Simulation summary

## BaCu<sub>2</sub>F<sub>2</sub>Se<sub>2</sub>Sr (space group P4mm, #99)
r2SCAN results
remark: signs depend on the cell's orientation
linear electro-optic coefficient r<sub>13</sub>: 1.75 pm/V
linear electro-optic coefficient r<sub>33</sub>: -1.10 pm/V
linear electro-optic coefficient r<sub>51</sub>: 0.33 pm/V

## Ca4Al2Si2O11 (space group C2)
r2SCAN results
remark: signs depend on the cell's orientation
linear electro-optic coefficient r<sub>32</sub>: 1.27 pm/V
linear electro-optic coefficient r<sub>43</sub>: 0.84 pm/V
linear electro-optic coefficient r<sub>12</sub>: -0.41 pm/V
linear electro-optic coefficient r<sub>61</sub>: -0.29 pm/V
linear electro-optic coefficient r<sub>52</sub>: -0.28 pm/V
linear electro-optic coefficient r<sub>22</sub>: -0.20 pm/V

## Mg<sub>2</sub>S<sub>4</sub>SeZn<sub>3</sub> (space group I-4m2, #119)
r2SCAN results
remark: signs depend on the cell's orientation
linear electro-optic coefficient r<sub>13</sub>: 1.16 pm/V
linear electro-optic coefficient r<sub>51</sub>: 0.95 pm/V

## GeRuS (space group Pmn2<sub>1</sub>, #31)
r2SCAN results
remark: signs depend on the cell's orientation
linear electro-optic coefficient r<sub>33</sub>: 4.59 pm/V
linear electro-optic coefficient r<sub>51</sub>: 2.49 pm/V
linear electro-optic coefficient r<sub>13</sub>: 1.90 pm/V
linear electro-optic coefficient r<sub>23</sub>: 0.92 pm/V
linear electro-optic coefficient r<sub>42</sub>: 0.60 pm/V

## Ga<sub>4</sub>O<sub>7</sub>Sr (space group Pmn2<sub>1</sub>, #31)
r2SCAN results
remark: signs depend on the cell's orientation
linear electro-optic coefficient r<sub>13</sub>: 2.07 pm/V
linear electro-optic coefficient r<sub>33</sub>: 1.65 pm/V
linear electro-optic coefficient r<sub>51</sub>: 1.47 pm/V
linear electro-optic coefficient r<sub>23</sub>: 0.93 pm/V
linear electro-optic coefficient r<sub>42</sub>: 0.23 pm/V

## MgZnSe2 (space group Pmn21)
r2SCAN and r2SCAN+rVV10 results
remark: signs depend on the cell's orientation
linear electro-optic coefficient r<sub>33</sub>: 1.16 pm/V
linear electro-optic coefficient r<sub>13</sub>: -0.92 pm/V
linear electro-optic coefficient r<sub>51</sub>: -0.90 pm/V
linear electro-optic coefficient r<sub>23</sub>: -0.57 pm/V
linear electro-optic coefficient r<sub>42</sub>: -0.57 pm/V

## GaMgNO (space group Pca2<sub>1</sub>, #29)
r2SCAN results
remark: signs depend on the cell's orientation
linear electro-optic coefficient r<sub>33</sub>: -1.23 pm/V
linear electro-optic coefficient r<sub>13</sub>: 0.87 pm/V
linear electro-optic coefficient r<sub>23</sub>: 0.80 pm/V
linear electro-optic coefficient r<sub>51</sub>: 0.64 pm/V
linear electro-optic coefficient r<sub>42</sub>: 0.60 pm/V

## Cd<sub>3</sub>MgTe<sub>4</sub> (space group I-42m, #121)
r2SCAN and r2SCAN+rVV10 results
remark: signs depend on the cell's orientation
linear electro-optic coefficient r<sub>63</sub>: -4.63 pm/V
linear electro-optic coefficient r<sub>41</sub>: -4.59 pm/V

## Cu<sub>2</sub>MgSSe<sub>3</sub>Si (space group Cm, #8)
r2SCAN results
remark: signs depend on the cell's orientation
linear electro-optic coefficient r<sub>53</sub>: 0.10 pm/V
linear electro-optic coefficient r<sub>11</sub>: -0.09 pm/V
linear electro-optic coefficient r<sub>31</sub>: 0.07 pm/V
linear electro-optic coefficient r<sub>21</sub>: 0.02 pm/V

## O<sub>2</sub>Si (space group Cmc2<sub>1</sub>, #36)
r2SCAN results
remark: signs depend on the cell's orientation
linear electro-optic coefficient r<sub>13</sub>: -0.08 pm/V
linear electro-optic coefficient r<sub>42</sub>: 0.08 pm/V
linear electro-optic coefficient r<sub>33</sub>: -0.07 pm/V
linear electro-optic coefficient r<sub>51</sub>: -0.05 pm/V
linear electro-optic coefficient r<sub>23</sub>: 0.00 pm/V

## Ca2TaN3 (space group Cmc21)
r2SCAN results
remark: signs depend on the cell's orientation
linear electro-optic coefficient r<sub>23</sub>: -1.25 pm/V
linear electro-optic coefficient r<sub>42</sub>: -1.21 pm/V
linear electro-optic coefficient r<sub>33</sub>: 0.84 pm/V
linear electro-optic coefficient r<sub>13</sub>: -0.70 pm/V
linear electro-optic coefficient r<sub>51</sub>: -0.33 pm/V

## CaS<sub>4</sub>Sb<sub>2</sub> (space group C2, #5)
r2SCAN and r2SCAN+rVV10 results
remark: signs depend on the cell's orientation
linear electro-optic coefficient r<sub>43</sub>: 0.36 pm/V
linear electro-optic coefficient r<sub>52</sub>: 0.34 pm/V

## AgCd<sub>2</sub>GaTe<sub>4</sub> (space group I-42m, #121)
r2SCAN and r2SCAN+rVV10 results
remark: signs depend on the cell's orientation
linear electro-optic coefficient r<sub>41</sub>: 6.37 pm/V
linear electro-optic coefficient r<sub>63</sub>: 5.94 pm/V

## CGa<sub>3</sub>N<sub>3</sub>Si (space group Pm, #6)
r2SCAN results
remark: signs depend on the cell's orientation
linear electro-optic coefficient r<sub>33</sub>: -0.10 pm/V
linear electro-optic coefficient r<sub>13</sub>: -0.05 pm/V
linear electro-optic coefficient r<sub>31</sub>: -0.04 pm/V
linear electro-optic coefficient r<sub>51</sub>: 0.03 pm/V

## AlH<sub>6</sub>LiMg (space group P321, #150)
r2SCAN results
remark: signs depend on the cell's orientation
linear electro-optic coefficient r<sub>41</sub>: -0.31 pm/V
linear electro-optic coefficient r<sub>11</sub>: -0.27 pm/V

## BiGaTe (space group Pm, #6)
r2SCAN and r2SCAN+rVV10 results
remark: signs depend on the cell's orientation
linear electro-optic coefficient r<sub>42</sub>: -0.58 pm/V
linear electro-optic coefficient r<sub>13</sub>: 0.48 pm/V
linear electro-optic coefficient r<sub>31</sub>: 0.21 pm/V
linear electro-optic coefficient r<sub>23</sub>: -0.01 pm/V

## Sr2MgBiP (space group Cmc21)
r2SCAN and r2SCAN+rVV10 results
remark: signs depend on the cell's orientation
linear electro-optic coefficient r<sub>23</sub>: 2.55 pm/V
linear electro-optic coefficient r<sub>42</sub>: 1.70 pm/V
linear electro-optic coefficient r<sub>51</sub>: -1.02 pm/V
linear electro-optic coefficient r<sub>33</sub>: -0.51 pm/V
linear electro-optic coefficient r<sub>13</sub>: 0.00 pm/V

## Mg<sub>2</sub>SeTe (space group R3m, #160)
r2SCAN and r2SCAN+rVV10 results
remark: signs depend on the cell's orientation
linear electro-optic coefficient r<sub>13</sub>: 0.57 pm/V
linear electro-optic coefficient r<sub>22</sub>: 0.46 pm/V
linear electro-optic coefficient r<sub>51</sub>: 0.39 pm/V
linear electro-optic coefficient r<sub>33</sub>: -0.35 pm/V

## As<sub>3</sub>O<sub>9</sub>Sc (space group Cc, #9)
r2SCAN results
remark: signs depend on the cell's orientation
linear electro-optic coefficient r<sub>42</sub>: 1.89 pm/V
linear electro-optic coefficient r<sub>23</sub>: 1.87 pm/V
linear electro-optic coefficient r<sub>11</sub>: 1.16 pm/V
linear electro-optic coefficient r<sub>33</sub>: -0.87 pm/V
linear electro-optic coefficient r<sub>13</sub>: -0.74 pm/V
linear electro-optic coefficient r<sub>21</sub>: 0.52 pm/V

## BO<sub>2</sub>SeY (space group Cmc2<sub>1</sub>, #36)
r2SCAN results
remark: signs depend on the cell's orientation
linear electro-optic coefficient r<sub>51</sub>: -0.70 pm/V
linear electro-optic coefficient r<sub>13</sub>: -0.58 pm/V
linear electro-optic coefficient r<sub>42</sub>: -0.44 pm/V
linear electro-optic coefficient r<sub>33</sub>: 0.27 pm/V
linear electro-optic coefficient r<sub>23</sub>: -0.06 pm/V

## Ga3AsTe2Se (space group Cm)
r2SCAN and r2SCAN+rVV10 results
remark: signs depend on the cell's orientation
linear electro-optic coefficient r<sub>42</sub>: 4.04 pm/V
linear electro-optic coefficient r<sub>23</sub>: 3.78 pm/V
linear electro-optic coefficient r<sub>31</sub>: 3.53 pm/V
linear electro-optic coefficient r<sub>53</sub>: 3.12 pm/V
linear electro-optic coefficient r<sub>21</sub>: 2.41 pm/V
linear electro-optic coefficient r<sub>62</sub>: 2.10 pm/V

## Ca<sub>2</sub>O<sub>5</sub>W (space group C2, #5)
r2SCAN results
remark: signs depend on the cell's orientation
linear electro-optic coefficient r<sub>63</sub>: -0.04 pm/V
linear electro-optic coefficient r<sub>41</sub>: -0.01 pm/V

## CdMgSSe (space group P3m1, #156)
r2SCAN and r2SCAN+rVV10 results
remark: signs depend on the cell's orientation
linear electro-optic coefficient r<sub>22</sub>: 1.60 pm/V
linear electro-optic coefficient r<sub>33</sub>: 1.12 pm/V
linear electro-optic coefficient r<sub>13</sub>: -0.56 pm/V
linear electro-optic coefficient r<sub>51</sub>: -0.43 pm/V

## CuGa<sub>3</sub>P<sub>2</sub>Se<sub>2</sub> (space group P-4m2, #115)
r2SCAN results
remark: signs depend on the cell's orientation
linear electro-optic coefficient r<sub>51</sub>: -2.48 pm/V
linear electro-optic coefficient r<sub>13</sub>: -2.43 pm/V

## Ag<sub>2</sub>HgSSe<sub>3</sub>Si (space group Cm, #8)
r2SCAN and r2SCAN+rVV10 results
remark: signs depend on the cell's orientation
linear electro-optic coefficient r<sub>11</sub>: 10.7 pm/V
linear electro-optic coefficient r<sub>51</sub>: 7.84 pm/V
linear electro-optic coefficient r<sub>13</sub>: 7.16 pm/V
linear electro-optic coefficient r<sub>31</sub>: 6.50 pm/V
linear electro-optic coefficient r<sub>53</sub>: 5.24 pm/V
linear electro-optic coefficient r<sub>23</sub>: -3.61 pm/V

## AlGaMgSeTe<sub>3</sub> (space group P1, #1)
r2SCAN and r2SCAN+rVV10 results
remark: signs depend on the cell's orientation
linear electro-optic coefficient r<sub>23</sub>: -0.82 pm/V
linear electro-optic coefficient r<sub>31</sub>: -0.82 pm/V
linear electro-optic coefficient r<sub>11</sub>: -0.78 pm/V
linear electro-optic coefficient r<sub>22</sub>: -0.75 pm/V
linear electro-optic coefficient r<sub>43</sub>: -0.69 pm/V
linear electro-optic coefficient r<sub>12</sub>: 0.62 pm/V

## Y2MgS4 (space group Cmc21)
r2SCAN results
remark: signs depend on the cell's orientation
linear electro-optic coefficient r<sub>13</sub>: -2.64 pm/V
linear electro-optic coefficient r<sub>33</sub>: 1.54 pm/V
linear electro-optic coefficient r<sub>51</sub>: -1.01 pm/V
linear electro-optic coefficient r<sub>42</sub>: 0.36 pm/V
linear electro-optic coefficient r<sub>23</sub>: 0.01 pm/V

## MgCdTe2 (space group Cm)
r2SCAN and r2SCAN+rVV10 results
remark: signs depend on the cell's orientation
linear electro-optic coefficient r<sub>62</sub>: -1.62 pm/V
linear electro-optic coefficient r<sub>33</sub>: 1.50 pm/V
linear electro-optic coefficient r<sub>51</sub>: 1.47 pm/V
linear electro-optic coefficient r<sub>13</sub>: 1.36 pm/V

## F<sub>5</sub>GeSb (space group P1, #1)
r2SCAN and r2SCAN+rVV10 results
remark: signs depend on the cell's orientation
linear electro-optic coefficient r<sub>13</sub>: -1.10 pm/V
linear electro-optic coefficient r<sub>43</sub>: 0.99 pm/V
linear electro-optic coefficient r<sub>41</sub>: 0.52 pm/V
linear electro-optic coefficient r<sub>52</sub>: -0.50 pm/V
linear electro-optic coefficient r<sub>23</sub>: 0.31 pm/V
linear electro-optic coefficient r<sub>63</sub>: -0.14 pm/V

## Na<sub>2</sub>O<sub>2</sub> (space group P-62m, #189)
r2SCAN results
remark: signs depend on the cell's orientation
linear electro-optic coefficient r<sub>11</sub>: 0.55 pm/V

## Ag<sub>2</sub>La<sub>2</sub>O<sub>2</sub>SeTe (space group P4mm, #99)
r2SCAN results
remark: signs depend on the cell's orientation
linear electro-optic coefficient r<sub>33</sub>: 1.15 pm/V
linear electro-optic coefficient r<sub>13</sub>: -0.56 pm/V
linear electro-optic coefficient r<sub>51</sub>: 0.12 pm/V

## PbSnTe<sub>2</sub> (space group R3m, #160)
r2SCAN and r2SCAN+rVV10 results
remark: signs depend on the cell's orientation
linear electro-optic coefficient r<sub>33</sub>: -21.8 pm/V
linear electro-optic coefficient r<sub>51</sub>: -6.45 pm/V
linear electro-optic coefficient r<sub>13</sub>: -4.56 pm/V
linear electro-optic coefficient r<sub>22</sub>: 0.83 pm/V